monoclinic In₂Ag₂AuPd₂ (C2/m), (100) surface plane, 9.1 Å thick film
functional: MACE-MPA-0 (machine-learned potential)
surface energy γ: 0.8 J m-2

tetragonal In₂Zr (I4₁/amd), (001) surface plane, 6.8 Å thick film
functional: GGA-PBEsol
surface energy γ: 1.2 J m-2

tetragonal Al₂RhTa (P4/mmm), (110) surface plane, 4.1 Å thick film
functional: PET-MAD-S 1.6 (machine-learned potential)
surface energy γ: 2.1 J m-2

monoclinic Pd₈NbTi₂ (C2/m), (001) surface plane, 12.0 Å thick film
functional: r²SCAN
surface energy γ: 1.9 J m-2

hexagonal AuYSi (P6̄m2), (112̄0) surface plane, 10.7 Å thick film
functional: SevenNet-0 (machine-learned potential)
surface energy γ: 1.1 J m-2

monoclinic Sn₂Pd₂La (C2/m), (100) surface plane, 8.4 Å thick film
functional: GGA-PBEsol
surface energy γ: 1.2 J m-2

rhombohedral Ni₃Pt₂Co₂ (R3m), (112̄0) surface plane, 6.5 Å thick film
functional: SevenNet-l3i5 (machine-learned potential)
surface energy γ: 2.1 J m-2

tetragonal Zn₃CuHf₄ (P4/mmm), (110) surface plane, 9.1 Å thick film
functional: BEEF-vdW
remark: doubtful: it includes the strain energy of another functional's geometry
surface energy γ: 1.8 J m-2

trigonal Zn₄SSe₃ (P3m1), (112̄0) surface plane, 5.9 Å thick film
functional: PET-OMat-S (machine-learned potential)
surface energy γ: 0.3 J m-2

tetragonal NbVO₄ (I4₁/a), (001) surface plane, 5.1 Å thick film
functional: PET-OMat-S (machine-learned potential)
remark: doubtful: the cells may differ in a second way, such as a distortion that only some of them made, so their differences needn't come from the stated change
surface energy γ: 0.6 J m-2

cubic CoIrTiSi (F4̄3m), (110) surface plane, 8.3 Å thick film
functional: SevenNet-0 (machine-learned potential)
remark: not the ground state
surface energy γ: 1.1 J m-2

orthorhombic TaRb₃Se₂Po₂ (Fmm2), (110) surface plane, 12.7 Å thick film
functional: r²SCAN
surface energy γ: 0.2 J m-2

SrMgAg (P4/nmm), (100) surface, 11.3 Å film
functional: rev-vdW-DF2
remark: doubtful: it includes the strain energy of another functional's geometry
surface energy γ: 0.7 J m-2

monoclinic AlBa₂SiP (P2₁/m), (010) surface plane, 4.3 Å thick film
functional: optPBE-vdW
remark: doubtful: it includes the strain energy of another functional's geometry
surface energy γ: 0.5 J m-2

rhombohedral Ti₂CAs (R3̄m), (112̄0) surface plane, 7.9 Å thick film
functional: PET-OMAD-S (machine-learned potential)
surface energy γ: 2.2 J m-2

cubic InMgLi₂ (Fm3̄m), (110) surface plane, 14.1 Å thick film
functional: rMS-RPBEl
remark: doubtful: it includes the strain energy of another functional's geometry
surface energy γ: 0.7 J m-2